DFT results

Si(CH3)(OC(CH3)(CHC(CH3)(O)))/Ir(111); rev-vdW-DF2; shortest bond from adsorbate Si to surface Ir 2.35 Å; shortest bond from adsorbate C to surface Ir 2.12 Å; shortest bond from adsorbate O to surface Ir 2.11 Å; C-Si bond length within the adsorbate 1.87 Å; Si-O bond length within the adsorbate 1.69 Å; longest O-C bond length within the adsorbate 1.43 Å
amorphous InGaZnO4 of low density (4.75 g/cm³), Ga atom (bonded to 4 O; 3.36 Å from the defect) at an O vacancy (charge 0; the missing O was bonded to 2 In and 1 Ga; nearest metals Ga at 1.6 Å, In at 1.8 Å, In at 2.4 Å, Ga at 3.4 Å and In at 3.6 Å); r²SCAN (remark: such values missed their lab check; a learned potential made the glass); quadrupole coupling C_Q of ⁷¹Ga 13.1 MHz; field-gradient asymmetry η 0.88
Mg-Ti co-doped wurtzite AlN with 16.7% Mg and 16.7% Ti on the cation sites, (0001) film, εxx = εyy = -3%, single SQS cell (Al32Mg8Ti8N48); r2SCAN+rVV10; effective coordination number of Al 3.9; mean bond length of Al 1.870 Å; effective coordination number of Mg 3.9; mean bond length of Mg 2.016 Å; effective coordination number of Ti 3.9; mean bond length of Ti 1.899 Å
bare Ru(0001), tetrakis(dimethylamido)hafnium adsorbed on a full inhibitor layer of ethanol (bound by EtOH → C2H5O* + ½ H2; 5.7 per nm²), 1.57 nm² cell; rev-vdW-DF2//r2SCAN+rVV10 (remark: not checked against measurements); molecular adsorption energy (negative if bound) -0.54 eV
free pair of neutral scandium and zinc atoms, lowest-energy state found, zero impact parameter, as a function of c.m. collision energy; scalar-relativistic CCSD(T) (remark: not checked against measurements); distance of closest approach (at 1 eV) 2.327 Å; distance of closest approach (at 3 eV) 1.955 Å; distance of closest approach (at 10 eV) 1.576 Å; distance of closest approach (at 30 eV) 1.266 Å; distance of closest approach (at 100 eV) 0.969 Å; distance of closest approach (at 300 eV) 0.725 Å
iridium monosilicide (IrSi) (#62), H(i), at 1 bar H2, assuming no compound formation; r²SCAN (remark: not checked against measurements); log10 of the solubility in H atoms per host atom (100 °C) -11.2; log10 of the solubility in H atoms per host atom (400 °C) -7.6; log10 of the solubility in H atoms per host atom (800 °C) -5.9
amorphous HfO2 with 6.7 OH/nm², reaction [C4H10O3P]H* + Hf(OtBu)4 → [C4H10O3P]Hf(OtBu)3* + tBuOH (Hf(OtBu)4 = tetrakis(tert-butoxo)hafnium) at a full inhibitor layer of butylphosphonic acid (bound by BuPO3H2 + OH* → PC4H10O3* + H2O; 3.3 per nm²), 10 Pa gas pressure, 1.19 nm² cell; transition-state theory on HSE06-D3(BJ)//r2SCAN+rVV10 (remark: not checked against measurements; crowded by its periodic images; one patch of a glass that a learned potential made; with estimated vibrations); Arrhenius activation energy of the reaction from the adsorbed state (250 °C) 1.43 eV; log10 of the rate constant of the reaction from the adsorbed state in s⁻¹ (250 °C) -3.4
reaction Ni(iPr-amd)2* → Ni(CH3CH(CH2)NC(CH3)NCH(CH3)CH3)(iPr-amd)* + H* on Al/Ni-terminated NiAl(110) precovered with 0.6 iPr-amd per nm², 1.64 nm² cell, iPr-amd: N,N'-diisopropylacetamidinate; RPBE//rev-vdW-DF2 (remark: the clean surface was searched harder than the layer); energy of the transition state less that on the clean surface, both relative to the gas 0.92 eV
Pd3P (Pnma); optB88-vdW//rev-vdW-DF2 (remark: not checked against measurements; counts from a falsely ferromagnetic state of an element); energy of formation (from solid Pd and black phosphorus) -0.4 eV/atom
the aqueous conversion of [Cu(C2H3O2)2(H2O)3] (square pyramidal, doublet, ligand bound by 2 carboxyl O) to [Cu(C2H3O2)2(H2O)4] (octahedral, doublet, ligand bound by 2 carboxyl O), balanced by liquid water; ligand, in any protonation state: acetate; r2SCAN-D4/SMD//B3LYP-D4 with no outer waters (remark: not checked against measurements); standard Gibbs energy change at 25 °C 9.9 kJ/mol
Cl_O defect in a-Ga-Zn-O (Ga/Zn = 5/1), site: O, original bond lengths: O–Ga 1.90 and 1.92 Å, O–Zn 2.01 and 2.12 Å; HSE06 (relaxed in HSE06) (remark: a learned potential made the glass; not checked against measurements; one site in one model); reaction energy of filling the O vacancy (negative if favourable) (from ½Cl2, charge 0 when empty and +1 when filled, Fermi level at the conduction band minimum) -0.47 eV; reaction energy of filling the O vacancy (negative if favourable) (from ½Cl2, charge +2 when empty and +1 when filled, Fermi level at the conduction band minimum) -2.20 eV
short-circuited Ni(111)/wurtzite GaN(0001)/Ni(111) capacitor, single-domain slab with 8 cation planes, fcc nickel strained to fit it, atomically abrupt interfaces, plane 1 at the tail end of the polarization vector; r2SCAN+rVV10 (remark: not checked against measurements); out-of-plane polar cation-anion offset in cation plane 7 0.64 Å; out-of-plane polar cation-anion offset in cation plane 8 0.70 Å
amorphous Si3N4 with 4.3 NH2/nm² and 4.3 NH/nm² vs amorphous SiO2 with 4.1 OH/nm², initial uptake of tricarbonyl(trimethylenemethane)ruthenium after the inhibitor acetylacetone (enol) (100 Pa; a layer with a one-molecule gap in each cell wherever it stays), p_precursor = 10 Pa; transition-state theory on rev-vdW-DF2//r2SCAN+rVV10 (no better than guessing on published processes) (remark: this method missed its lab check on sticking probabilities; first steps on ideal surfaces, not a film's selectivity; one patch of a glass that a learned potential made; the limits are for a further step that takes 1 s or no time; the reference surface relaxed to a lower form; the slab has a lower form; this approach missed its lab check on selectivity); lower limit of log10 of the uptake rate on Si3N4 over that on SiO2 (150 °C) -6.4; lower limit of log10 of the uptake rate on Si3N4 over that on SiO2 (250 °C) -6.5; lower limit of log10 of the uptake rate on Si3N4 over that on SiO2 (350 °C) -5.2; upper limit of log10 of the uptake rate on Si3N4 over that on SiO2 (150 °C) -1.2; upper limit of log10 of the uptake rate on Si3N4 over that on SiO2 (250 °C) 1.4; upper limit of log10 of the uptake rate on Si3N4 over that on SiO2 (350 °C) 3.4
unmodified molybdenum (110), ordered monolayer of the phosphonic acid C4H11O3P (R-PO(OH)2 → RPO3H* + ½ H2, R = butyl), areal density 4.09 nm⁻², 2-molecule supercell; rev-vdW-DF2 (remark: this kind of calculation missed its lab check; such tilts were far too large); mean tilt of the tails from the surface normal 46 degrees
gaseous CF3OCHF2, name: difluoromethyl trifluoromethyl ether; ωB97X-D3(BJ); zero-point energy 1.167 eV
oxygen vacancy near the a-Al2O3/a-InGaZn4O7 interface, at a depth of 0.4 Å in amorphous Al2O3 from interface 2, with 2 Al and 1 In nearest neighbors; r²SCAN (remark: one site in one model; a nearby site is lower; a lower state of another sort isn't counted; includes a wider rearrangement of the stack; not converged with the cell's size; an unsure charge correction; a lower structure may be missing; the same calculation in HSE06 missed its lab check); effective correlation energy U (charge +1) -1.24 eV
elementary step BBB* + * → B2* + B* on tetragonal WSi2(112) with Si termination; harmonic transition-state theory on RPBE//rev-vdW-DF2 (remark: the surface itself rearranges; a lower path, on which other bonds change too, may exist; only an estimate, as no saddle converged); log10 of the forward rate constant in s⁻¹ (200 °C) 0.4; log10 of the forward rate constant in s⁻¹ (300 °C) 2.5; log10 of the forward rate constant in s⁻¹ (400 °C) 4.1
gas-phase dissociation SiMe3(NCO)⁻ → SiMe2(NCO)⁻ + CH3; ωB97M-V//ωB97X-D3(BJ) (remark: not checked against measurements; the ion is at best metastable; a dipole-bound anion wouldn't show in this basis); dissociation energy at 0 K 1.82 eV
Al (Fm-3m), in tension along [221], other stresses relaxed; GGA-PBEsol; true tensile stress (at 1% tensile strain) 0.89 GPa; true tensile stress (at 2.5% tensile strain) 2.09 GPa; true tensile stress (at 5% tensile strain) 3.82 GPa; true tensile stress (at 7.5% tensile strain) 5.05 GPa; true tensile stress (at 10% tensile strain) 5.66 GPa; true tensile stress (at 12.5% tensile strain) 5.79 GPa
organosilicate glass (SiCOH) with one methyl group to each Si (modelled as Si22C22O33H66), one triplet O2 molecule, at one cell's bottleneck, centred 1.68 Å from the nearest atom of the undisturbed glass, closest contact O to H 2.18 Å, at the transition state; r2SCAN+rVV10 (remark: the glass is a bond-switching model; the search can miss sites where the gas takes an electron or reacts; what the saddle joins is unconfirmed; the barrier is only a lower bound for its path; a lower path may be missing; the top is approximate, as no saddle converged); harmonic wavenumber of the guest with the glass held still (highest mode) 1630 cm-1; harmonic wavenumber of the guest with the glass held still (2nd highest mode) 180 cm-1; harmonic wavenumber of the guest with the glass held still (3rd highest mode) 160 cm-1; harmonic wavenumber of the guest with the glass held still (4th highest mode) 130 cm-1; harmonic wavenumber of the guest with the glass held still (5th highest mode) 100 cm-1
free-standing HfO2 slab (parent phase: monoclinic P21/c, orientation: (-111), cation layers: 6), 2×1 cell, bare, doped with 2 Al for Hf and 1 O vacancy per 87 Å² cell, dopants in the middle layers; PBEsol on r2SCAN+rVV10 geometries (remark: not checked against measurements); solution energy (taking up corundum and giving off monoclinic HfO2) 1.529 eV per Al; magnitude of the change on doping in the vacuum-level step 0.02 eV
an isolated pair of neutral Be and Sc atoms, lowest electronic state found, head-on collision, by centre-of-mass energy; scalar-relativistic PBE0 (remark: not checked against measurements); distance of closest approach (at 1000 eV) 0.2814 Å; distance of closest approach (at 3000 eV) 0.1594 Å
hexafluoroacetylacetone (enol) adsorbed on amorphous Si3N4 with 4.3 NH2 and 4.3 NH per nm², non-dissociative adsorption, θ = 0.86 nm⁻²; r2SCAN+rVV10 (remark: one small patch, and a learned potential made the glass; the surface is metastable, as it has a lower form; at best metastable, as a reacted form is lower in r2SCAN+rVV10); net Bader charge on the adsorbate -0.09 e; vacuum level shift on adsorption 0.36 eV
clean strained Si(001)-(2×1), ε∥ = −3.0%, reaction Al (second layer) + Si (top layer) → Al (top layer) + Si (second layer) (direct exchange between the top two layers; the two bonded atoms swap places directly, with no adatom or vacancy to help), lateral cell area of 2.22 nm²; r2SCAN+rVV10 (remark: not checked against measurements; the reference surface relaxed to a lower form); reaction energy -0.40 eV; reaction energy (to the product, at the best site found) -0.55 eV
gas-phase reaction GaMe2Et → GaMeEt + Me; a collision-limit estimate on r2SCAN-D4//PBE0-D3(BJ) (remark: not checked against measurements); log10 of an upper bound on the high-pressure rate constant in s⁻¹ (200 °C) -14.2; log10 of an upper bound on the high-pressure rate constant in s⁻¹ (300 °C) -8.5; log10 of an upper bound on the high-pressure rate constant in s⁻¹ (400 °C) -4.6
the aqueous cleavage of the Si-C bond of Si(CH2SiH3)2(OH)-CH2SiH3 (a cluster model of SiC or SiCO) by HF2⁻, 3 further explicit waters, etchant at 1 mol/L, an alternative to the lowest path found, dissociative path; LC-ωPBE-D3(BJ)/SMD//B3LYP-D4 (remark: this method missed its lab check; rough, as a constrained structure stands in for a saddle); Gibbs energy barrier at 25 °C (largest rise from the reactants or any minimum reached first) 173.5 kJ/mol
single Ni atom on freestanding 1H-NbS2 monolayer with one S vacancy in the top S layer, activated state for permeation through the membrane; rev-vdW-DF2; height above the sheet's mid-plane -0.32 Å; Bader charge of Ni 0.12 e; Hirshfeld moment of Ni 0.00 μB; net spin moment 0 μB; shortest Ni-S distance 2.06 Å; shortest Ni-Nb distance 2.51 Å
Si3Ge (P-4m2) with Ga on 12.5% of the Ge sites (1.5×10²¹ cm⁻³), ordered alloy, periodic array of neutral dopants, at the undoped r2SCAN lattice, no spin-orbit coupling; HSE06 on r2SCAN geometries (remark: not checked against measurements); Fermi level below the valence band edge 0.413 eV; Fermi level below the conduction band edge 1.228 eV
the aqueous reaction HF + Si(OH)(GeH3)(SiH3)2 → SiF(OH)(GeH3)(SiH3) + SiH4, undissociated molecules at 1 mol/L in pure water, no explicit solvent; LC-ωPBE-D3(BJ)/SMD//B3LYP-D4 (remark: checked against only a few measurements; the continuum hydrates HF too weakly); Gibbs energy of reaction at 25 °C -119.0 kJ/mol
atomic H on the Pt(111) surface, 2.1 H atoms/nm², most stable site; RPBE on rescaled rev-vdW-DF2 geometries (remark: the same calculation in rev-vdW-DF2 missed its lab check on pure metals); adsorption energy (H taken from gaseous ½ H2, negative if exothermic) -0.36 eV
Ta2C (P-3m1), Cu on Ta's site, rich limits set by the pure elements or spontaneous vacancies, ignoring other compounds; r²SCAN (remark: not checked against measurements); solution energy (Ta-rich, Cu from bulk Cu) 3.47 eV; solution energy (C-rich, Cu from bulk Cu) 2.38 eV
amorphous In-Ga-Zn oxide (In:Ga:Zn = 1:3:2), Zn atom (with a share of the trapped electrons; neighbours O at 1.99, 2.08 and 2.16 Å; nearest metal Ga at 2.52 Å; 1.64 Å from the defect) at an O vacancy (charge 0; the missing O was bonded to 1 In, 1 Ga and 1 Zn; nearest metals Ga at 1.4 Å, Zn at 1.6 Å, In at 2.4 Å, Ga at 3.1 Å and In at 3.4 Å); HSE06 on r2SCAN geometries (remark: such values missed their lab check; a learned potential made the glass); quadrupole coupling C_Q of ⁶⁷Zn -20.9 MHz; field-gradient asymmetry η 0.54